Calculated properties

When a (001)-oriented surface of Y₂MgF₈ [C2/m] (4.3 Å film) is calculated with r2SCAN meta-GGA, the ionization energy is 9.8 eV.
We ran DFT (PBEsol) on a (001)-oriented surface of ordered LiTe₀.₅S₁.₅ [P2₁/c] (7.7 Å film) and found that its ionization energy is 5.6 eV.
When a (010)-oriented surface of AuBaSbSe₃ [P2₁/m] (4.1 Å film) is calculated with rev-vdW-DF2, the ionization energy is 5.0 eV.